Compound & Functional & Result \\
\hline
Pb hopping along O-Si⁴⁺-O at a Si(110)/SiO2 interface, model A (around 8: Si-O-Si 129° and 153°) at -0.1% strain & PET-MAD (a learned potential) & formation energy (reference: atom in c-Si) 2.36 eV; net energy change on hopping 0.022 eV \\
P migration along the NH–Si⁴⁺–O path (NH substituting for O) at the Si(110)/SiO$_{2}$ interface under -2.0% strain (model C, around site 30, Si–O–Si angles of 156° and 147°) & HSE06 (CP2K, on a learned potential's structure) & formation energy (reference: atom in c-Si) 3.64 eV; net energy change on hopping 0.506 eV \\
C hopping along Si¹⁺-O-Si⁴⁺ at a Si(110)/SiO2 interface, model A (across 8: Si-O-Si 135°) at -0.1% strain & PET-MAD (a learned potential) & formation energy (reference: atom in c-Si) 2.53 eV; E$_{mig}$ 2.11 eV \\
Ge hopping along Si¹⁺-Ge(for Si¹⁺)-O at a Si(110)/SiO2 interface, model D (entry 17: Si-Si 2.40 Å, Si-O-Si 128°) & PET-MAD (a learned potential) & formation energy (reference: atom in c-Si) 2.26 eV; net energy change on hopping 0.000 eV \\
H jump between O atoms bonded to the same Si⁴⁺ at a thick, roughened, -1.5%-strained (001) Si/SiO$_{2}$ interface (structure A, around site 45, Si-O-Si = 156° and 132°) & PET-MAD (a learned potential) & formation energy (reference: atom in c-Si) -0.236 eV; E$_{mig}$ 1.12 eV \\
Si hopping along Si³⁺-O-Si⁴⁺ at a Si(110)/SiO2 interface, model A (across 1: Si-O-Si 125°) at -0.1% strain & hybrid DFT (HSE06) & formation energy (reference: atom in c-Si) 3.39 eV; net energy change on hopping 0.08 eV; E$_{mig}$ 0.112 eV \\
single Pb migration step along the Si⁰–Ge–O linkage (substitutional Ge at the Si³⁺ position) at the interface of SiO$_{2}$ with (001) silicon, under an applied strain of +2.5% (structural model A, entry 1, 2.39 Å Si–Si bond, 118° Si–O–Si angle) & hybrid DFT (HSE06) & formation energy (reference: atom in c-Si) 2.61 eV; net energy change on hopping -0.630 eV \\
S hopping along Si²⁺-O-Si³⁺ at a Si(111)/SiO2 interface, model A (across 12: Si-O-Si 135°) & hybrid DFT (HSE06) & formation energy (reference: atom in c-Si) 0.862 eV; net energy change on hopping 0.238 eV; E$_{mig}$ 0.997 eV \\
Si⁰–Si²⁺–O diffusion pathway for antimony at the interface between (110) silicon and SiO$_{2}$ (model A, entry 66: Si–Si = 2.34 Å, Si–O–Si = 151°) & r²SCAN (VASP, on a learned potential's structure) & formation energy (reference: atom in c-Si) 4.08 eV; E$_{mig}$ 1.05 eV \\
arsenic diffusing via Si⁰–Si³⁺–O at the SiO$_{2}$/Si(111) interface (model A, entry 30, Si–Si bond length 2.39 Å, Si–O–Si bond angle 136°) & PET-MAD (a learned potential) & formation energy (reference: atom in c-Si) 2.43 eV; net energy change on hopping 1.79 eV \\
Ge jump along Si(0)–C–O with C in place of Si(II) at the SiO$_{2}$/Si(001) interface (model B, entry 12, d(Si–Si) = 2.34 Å, θ(Si–O–Si) = 138°, strain ε = +4.0%) & PET-MAD (a learned potential) & formation energy (reference: atom in c-Si) 2.86 eV; net energy change on hopping -2.88 eV \\
Xe hopping along O-Si⁴⁺-O in amorphous SiO2, model A (around 60: Si-O-Si 133° and 140°) & PET-MAD (a learned potential) & formation energy (reference: atom in c-Si) -6.91 eV; net energy change on hopping 0.738 eV \\
elementary beryllium jump along O–Si⁴⁺–O in the amorphous SiO$_{2}$ network (model A, around site 80, intertetrahedral Si–O–Si angles 138° and 171°) & hybrid DFT (HSE06) & formation energy (reference: atom in c-Si) -0.111 eV; net energy change on hopping -0.168 eV \\
Pb hopping along O-Zn(for Si⁴⁺)-O at a Si(001)/SiO2 interface, model B (around 8: Si-O-Si 134° and 144°) & PET-MAD (a learned potential) & formation energy (reference: atom in c-Si) -0.992 eV; E$_{mig}$ 1.13 eV \\
O-to-O hopping of Te around Si⁴⁺ in model A of the Si(001)–SiO$_{2}$ interface (site 16, Si–O–Si = 140° and 162°) & PET-MAD (a learned potential) & formation energy (reference: atom in c-Si) 0.923 eV; E$_{mig}$ 1.74 eV \\
jump of potassium along O–Si(IV)–O around site 21 in model D of amorphous SiO$_{2}$ (∠Si–O–Si = 117° and 128°) & PET-MAD (a learned potential) & formation energy (reference: atom in c-Si) -4.61 eV; net energy change on hopping -0.264 eV \\